crystal; symmetry; system; functional; remark; result
4H-SiC; P63mc; O on C's site next to Ti on Si's site, 4H polytype, charge +2, on the C site with 4 Si at 1.88 to 1.90 Å and the Si site with 4 C at 1.88 to 1.89 Å, atom: O with 3 Si at 1.95 to 1.97 Å and 1 Ti at 2.05 Å, part of the defect; r²SCAN ΔSCF; such values missed their lab check; "ΔE_B(O 1s) relative to O_C (q = +2) 0.01 eV; initial-state term of ΔE_B(O 1s) (reference: O on the C site, defect charge +2) -0.19 eV; core-hole screening contribution to the O 1s binding-energy shift with respect to substitutional O_C with charge +2 0.20 eV"
GaAlAs2 (P-4m2) at a substitutional Cd doping level of 1.4×10²¹/cm³ (12.5% of Ga positions); -; ordered alloy, periodic dopants in charge state q = 0, undoped lattice parameters from r2SCAN, w/o SOC; TASK on r²SCAN geometries; not checked against measurements; hole–dopant coupling strength (RMS matrix element × cell volume, Δk = 0.78 Å⁻¹, 0.23 eV from the VBM) 100 eV Å³
zinc-blende SiGe; F-43m; Hg on Si's site, an ordered alloy, charge -1, spin 1/2, about Cs symmetry, nucleus: Ge with 3 Si at 2.37 to 2.38 Å and 1 Hg at 2.63 Å, with the most spin; DD-PBE0 on HSE06 geometries; "sensitive to the k-mesh; the isotropic part lacks core polarization"; "⁷³Ge isotropic HF parameter a -34.6 MHz; anisotropic ⁷³Ge hyperfine coupling constant b (A∥ = a + 2b) -13.7 MHz"
S-adsorbed Au(100) (θ = 5.9 S/nm², initially adsorbate-free surface); -; removal of one surface atom as Au(g), 1.34 nm² surface cell; RPBE//r²SCAN+rVV10; "not checked against measurements; a rebuilt layer, which a real surface needn't reach; an upper bound"; energy of removal at the most favourable site found, using surface ligands where any are needed 3.04 eV
HfO2; Pca21; Zr on Hf's site next to a vacancy of O, charge +1, spin 1/2, on the O site with 3 Hf at a mean 2.10 Å, about C1 symmetry, nucleus: O with 3 Hf at 2.05 to 2.14 Å, 3.2 Å from the atom with the most spin; PBEsol on HSE06 geometries; the electron may be partly the host's own; "isotropic ¹⁷O hyperfine constant A_iso -10.7 MHz; ¹⁷O anisotropic hfi parameter (A∥ − a)/2 -3.47 MHz; ¹⁷O NQCC 1.11 MHz; Voronoi spin population of the atom 0.046 electrons"
lanthanum and fluorine co-doped monoclinic Hf0.5Zr0.5O2 (P21/c) with cation-site and anion-site dopant fractions of 12.5% and 6.25% respectively; -; no applied stress, one SQS realization with cell contents Hf14Zr14La4O60F4; r²SCAN+rVV10; -; "average Born effective charge of La 4.33 e; average Born effective charge of Hf 5.12 e; average Born effective charge of Zr 5.20 e; average Born effective charge of O -2.59 e; average Born effective charge of F -1.56 e"
In-Ga-O in the amorphous phase (In:Ga at. ratio 2:1); -; "In atom (bonded to 5 O; to 6 O without the defect; 2.44 Å from the defect) at an O vacancy (charge 0; the missing O was bonded to 4 In; nearest metals In at 1.7 Å, In at 1.9 Å, In at 2.3 Å, In at 2.4 Å and Ga at 3.5 Å)"; HSE06 on r²SCAN geometries; "such values missed their lab check, which had only other elements; a learned potential made the glass; it may ionize in a larger cell"; ¹¹⁵In C_Q 261 MHz
fluorinated wurtzite ZnO(10-10), with 11.9 F per nm²; -; etch step *ZnF + HF(g) → *ZnF-F + H (on 1 O), where F is shared with Zn and Zn (HF splitting its H-F bond), at a site with one Zn that starts bonded to O at 1.88, O at 1.93, O at 1.99 and F at 2.05 Å, 1.34 nm² cell; rev-vdW-DF2//r²SCAN+rVV10; "not checked against measurements; a higher saddle may lie on the way; the saddle covers only a later part of the step; the saddle covers only part of the step; the surface is metastable, as it has a lower form"; energy barrier for the reverse reaction 0.12 eV
pristine Ag(111) surface; -; reaction TiCl4 → TiCl3* + Cl* (dissociative adsorption), 1.15 nm² surface cell; r²SCAN+rVV10; a structure isn't fully relaxed; "zero-point energy correction to the activation energy from the adsorbed state 0.00 eV; zero-point energy correction to the transition-state energy relative to the separated reactants -0.02 eV"
hydrogen interstitial defect in amorphous In-Hf-Zn oxide of metal composition In:Hf:Zn = 3:1:2; -; -; HISS; "a learned potential made the glass; not checked against measurements"; std. dev. over sites of the lowest single-hop barrier for the proton to move to another O, charge +1 0.25 eV
intermediate (IM) formed from SiHCl3 and GeH2 en route to the insertion product GeH3SiCl3 in the gas phase; -; singlet spin state, has both the bonds the reaction breaks and those it forms, lies off the path; ωB97X-D3(BJ); -; "S_rel (298 K, 1 bar, separated reactants as zero) -166.7 J/(mol K); bond length d_Si–H of the additional bond between the two reacting species 1.88 Å; Si-H Mayer bond order (extra bond between the reactants) 0.29; q_Hirshfeld (first reactant fragment) -0.14 e"
ordered Hf0.5Zr0.5O2; Pc, No. 7; substitutional Ga impurity at the Hf site complexed with a substitutional Y impurity at the Zr site, polar orthorhombic phase, Hf and Zr in alternate (001) planes, charge -1, spin 1/2, about C1 symmetry, nucleus: Hf with 7 O at 2.03 to 2.28 Å, 4.58 Å from the atom with the most spin; PBEsol on HSE06 geometries; "this charge is never the stable one; the isotropic part lacks core polarization"; "Hf-177 isotropic HFCC 3.29 MHz; ¹⁷⁷Hf anisotropic hyperfine parameter b (A∥ = a + 2b) 1.40 MHz"
Ti2AlN; P6_3/mmc, No. 194; cleavage along the (0001) plane, hexagonal MAX phase, split between the Ti and Al planes, 2.24 Å apart; r2SCAN; r2SCAN probably overstates the clean faces' magnetism; "largest site magnetic moment with the two halves pulled rigidly apart by 2.6 Å 0.36 μ_B; largest site magnetic moment with the two halves pulled rigidly apart by 3.6 Å 0.45 μ_B; largest site magnetic moment with the two halves moved rigidly far apart 0.48 μ_B"
gallium arsenide; -; substitutional Si impurity at the As site complexed with an As monovacancy, charge -1, spin 1/2, about C1 symmetry, nucleus: Ga with 3 As at 2.50 to 2.62 Å and 1 Ga at 2.90 Å, 3.58 Å from the atom with the most spin; HSE06; "this charge is never the stable one; rough, as it's sensitive to the k-mesh; the isotropic part lacks core polarization"; "⁶⁹Ga A-tensor eigenvalue of least magnitude 219 MHz; intermediate-magnitude principal value of the ⁶⁹Ga hyperfine tensor 226 MHz; principal value of A(⁶⁹Ga) with the greatest magnitude 246 MHz"
Mg_4/CH3–Si(111) (one CH3 on each top-layer Si atom); -; lowest-lying isomer found, unreacted with the support; r²SCAN+rVV10; this method missed its lab check; "energy gain per atom on clustering of isolated adatoms (positive if clustering is favorable) 0.41 eV; energy to remove one atom from the cluster as an isolated adatom 0.96 eV; formation energy per metal atom (reference: bulk metal) 1.30 eV; average energy per atom needed to remove all atoms of the cluster from the surface to vacuum as free atoms 0.52 eV; binding energy relative to separate adsorbed clusters of 2 and 2 atoms (positive if bound) 1.33 eV"
KTaO3; Pm-3m; cubic perovskite structure, in tension along [110], other stresses relaxed; PBEsol; past the first instability in r2SCAN; "Cauchy stress at 30% tensile strain 56.9 GPa; Cauchy stress at 32.5% tensile strain 58.2 GPa; Cauchy stress at 35% tensile strain 58.9 GPa; Cauchy stress at 37.5% tensile strain 59.0 GPa; Cauchy stress at 40% tensile strain 58.7 GPa; Cauchy stress at 42.5% tensile strain 58.4 GPa"
O2_ads → 2 O_ads on Ru(0001) (CO precoverage = 5.9 nm⁻²); -; surface cell area 1.02 nm²; harmonic transition-state theory on optB88-vdW//rev-vdW-DF2; "the same calculation in rev-vdW-DF2 missed its lab check on clean surfaces' barriers; an adsorbed state may be short-lived; no saddle, as the path falls straight to the products"; "log10 of the rate constant of the forward reaction in s⁻¹ at 200 °C 12.0; log10 of the rate constant of the forward reaction in s⁻¹ at 300 °C 12.1; log10 of the rate constant of the forward reaction in s⁻¹ at 400 °C 12.2"
Hf at the coincidence interface of Cu(111) with Ta-terminated WC-type TaN(0001); -; one solute atom per 0.66 nm², matched at 4:3 surface cells, rotated by 30°, TaN strained by -0.6% and -0.6%; PBEsol; "the same calculation in r2SCAN missed its lab check; an idealized interface, with no sites tried inside the TaN; the conductor would break within itself first"; change in Griffith work of interfacial separation per solute atom (Rice-Wang, negative if embrittling), solute on the copper fracture surface -0.04 eV
isolated Bi adatom at the A step of stepped Os(0001) (square microfacet); -; -; transition-state theory on PBEsol with r²SCAN+rVV10's prefactor; the same calculation in r2SCAN+rVV10 missed its lab check on barriers; "downhill hop rate across the step edge, per path, 25 °C 1e+09 s⁻¹; downhill hop rate across the step edge, per path, 100 °C 4.1e+09 s⁻¹; downhill hop rate across the step edge, per path, 250 °C 2e+10 s⁻¹; downhill hop rate across the step edge, per path, 400 °C 4.9e+10 s⁻¹"
clean Ge(100)-p(2×2) with buckled dimers; -; "C atom (in C5O5W; bonded to O and W; one of 5 alike) of reacted W(CO)6 (split into C5O5W (on Ge) and CO (on Ge)), surface coverage 0.78 nm⁻²"; r²SCAN on r²SCAN+rVV10 geometries; other products may be lower; "Bader effective charge of carbon in the ground state 0.80 e; range of initial-state C 1s core-level shifts among like atoms (max − min) 0.40 eV"
titanium trialuminide; I4/mmm, No. 139; vacancy-assisted Ir migration, starting from an Ir_Al–V_Al pair, whose minimum-energy arrangement puts Ir on the Ti sublattice; r2SCAN; this method missed its lab check; activation energy of diffusion at a fixed vacancy concentration 1.13 eV
ditantalum silicide; I4/mcm, No. 140; free-standing (101) slab, 0.78 nm thick,, atomic layers: 12, termination: Ta on Si (both surfaces), as-cut outer layer spacing: 0.34 Å; r2SCAN; not checked against measurements; "excess energy with respect to bulk at 0 K 0.700 eV atom⁻¹; excess energy normalized by the nominal surface area at 0 K 2.73 J/m^2"
β-Si3N4(0001) surface with 6.0 NH2/nm² and 6.0 NH/nm²; -; "reaction N-Zr(NH2)2(NMe2)* + NH3 → N-Zr(NH2)3* + HNMe2 (co-reactant's ligand exchange; following N-H* + Zr(NMe2)4 → N-Zr(NMe2)3* + HNMe2 and then N-Zr(NMe2)3* + NH3 → N-Zr(NH2)(NMe2)2* + HNMe2 and then N-Zr(NH2)(NMe2)2* + NH3 → N-Zr(NH2)2(NMe2)* + HNMe2; the grafted Zr is bonded to one N, one NH and one NH2 of the surface), 1.50 nm² supercell"; HSE06-D3(BJ)//r²SCAN+rVV10 with a ωB97M-V cluster correction; "not checked against measurements; includes a rearrangement of the surface"; adsorption energy prior to reaction (negative values indicate binding) -0.68 eV
the aqueous equilibrium [Ca(SO4)(H2O)7] ⇌ [Ca(SO4)(OH)(H2O)5]⁻ + H2O + H⁺; -; ligand, in any protonation state: sulfate; LC-ωPBE-D3(BJ)/SMD//B3LYP-D4 with no outer waters and a literature proton hydration energy; "the same calculation in ωB97M-V/SMD missed its lab check; the method's mean absolute error on like measurements is 4.1 log units"; ionisation constant pKa at 25 °C 15.8